Calculated properties

| Crystal | Symmetry | System | Method | Result |
|---|---|---|---|---|
| MnCdTe2 | P-4m2 | - | DFT (PBE) | largest spin moment on one atom 4.134 μB |
| Ni2GeSi | Pmn21 | ε_[100] = -3.6%, uniaxial | DFT (PBE) | volume 12.9 Å³/atom |
| BiSbSe3 | Cc | biaxial ε_∥ = -1%, (100) plane | WC | volume 26.5 Å³/atom |
| Li5PS4Cl2 | Amm2 | - | DFT (PBEsol) | volume 18.1 Å³/atom |